1. Al3Ca (space group P6_3/mmc), (30-31) facet: r2SCAN+rVV10 surface formation energy 1.07 J/m^2
2. MgAs2O6 (space group P-31m), (10-12) surface: r2SCAN+rVV10 ionization potential 7.73 eV
3. BeS4Zn3 (space group P-43m), (1 1 0) facet: r2SCAN+rVV10 surface formation energy 0.71 J/m^2
4. Co4P3S (space group Pm): r2SCAN+rVV10 heat of formation -0.42 eV/atom
5. Hf8O13Se3 (space group P1): DFT (r2SCAN) G-modulus 75 GPa, Young's modulus (Y) 190 GPa
6. B5I49Nd6Y6 (space group C2), neutral vacant B site, B-rich: DFT (r2SCAN) E_form 0.56 eV
7. SrCaCu4 (space group Immm), (011) surface: DFT (r2SCAN) surface formation energy 0.79 J/m^2
8. HgIn2SnS6 (space group I41/amd), (101) surface: r2SCAN+rVV10 surface formation energy 0.51 J/m^2
9. Zn15PtSn8O32 (space group C2/m): r2SCANh volume 11.6 Å³/atom
10. BH2O5V (space group P-1), (0 0 1) facet: r2SCAN+U+rVV10 surface formation energy 0.28 J/m^2
11. Pt3ScY4 (space group I4/mcm): DFT (r2SCAN) calculated VBM–CBM gap 0.00 eV
12. BSe (space group R3m): rev-vdW-DF2 volume 16.3 Å³/atom